At the SCC-DFTB (tight binding) level, lonsdaleite (C) (space group P63/mmc) (-1% biaxial strain in the (0001) plane) (remark: without LO-TO splitting) shows a highest Γ-point phonon frequency of 1489 1/cm. Experiment gives unstrained C (diamond, Fd-3m) a highest zone-centre phonon of 1332 cm⁻¹ (single crystal, Raman).

At the PBEsol level, CsAsF6 (space group R-3) (fixed RbAsF6 cell) (remark: without LO-TO splitting) shows a highest Γ-point phonon frequency of 665 1/cm.

According to PBE+D3(BJ), ordered W0.5Mo0.5Se2 (space group P-6m2) (+1.2% equibiaxial strain in (0001)) (remark: without LO-TO splitting) has a highest Γ-point phonon frequency of 345 1/cm.

At the PBE level, Li6ZnO4 (space group P42/nmc) (under biaxial strain of +1.5% in the (001) plane, other dimensions fixed) (remark: without LO-TO splitting) shows a highest Γ-point phonon frequency of 655 1/cm.

According to PET-OMat-S (machine-learned potential), LaNi2SnPb (space group I4mm) (remark: without LO-TO splitting) has a highest Γ-point phonon frequency of 224 1/cm.

According to PBEsol, RuCoAl2 (space group P4/mmm) (-1.6% equibiaxial strain in (001)) (remark: without LO-TO splitting) has a highest Γ-point phonon frequency of 387 1/cm.

According to PET-MAD-S 1.6+D3(BJ) (machine-learned potential), PbSnP2 (space group R3m) (remark: without LO-TO splitting) has a highest Γ-point phonon frequency of 372 1/cm.

According to PET-MAD-S 1.6 (machine-learned potential), ordered LiMg0.5Cd0.5 (space group Fm-3m) (remark: without LO-TO splitting) has a highest Γ-point phonon frequency of 349 1/cm.

According to MACE-MPA-0 (machine-learned potential), ScTaNi2Ga2 (space group Pmc21) (remark: without LO-TO splitting) has a highest Γ-point phonon frequency of 262 1/cm.

According to PBEsol, Na2Li2OS (space group R-3m) (remark: without LO-TO splitting) has a highest Γ-point phonon frequency of 431 1/cm.

According to PBEsol, Cu2GaAlO4 (space group P-3m1) (remark: without LO-TO splitting) has a highest Γ-point phonon frequency of 775 1/cm.

According to SevenNet-l3i5 (machine-learned potential), rock salt LaAs (space group Fm-3m) (+4.5% equibiaxial strain in (001)) (remark: without LO-TO splitting) has a highest Γ-point phonon frequency of 123 1/cm.